According to r²SCAN with HSE06 band edges, Co at the Mg position in LaMg2NbN4 (space group Pmn21) has a free-to-bound emission linewidth at 300 K (electron capture in charge state +1) of 0.48 eV.
At the r²SCAN with HSE06 band edges level, O vacancy in Ag2InAlO4 (space group P-3m1) (site 2d at 1/3 2/3 0.09) (remark: further charges may be stable) shows a free-to-bound emission linewidth at 300 K (electron capture in charge state +1) of 0.38 eV.